Calculations on BaZn2P2 in I4/mmm (for T = 300 K) with r2SCAN yield a frequency below which heat is carried in 100 nm grains (50%) of 69 cm-1 and a frequency below which heat is carried in 100 nm grains (90%) of 205 cm-1. Calculations on CsHoSiS4 in P212121 (at 600 K) with r2SCAN+rVV10 yield a frequency below which heat is carried in 100 nm grains (50%) of 42 cm-1 and a frequency below which heat is carried in 100 nm grains (90%) of 166 cm-1.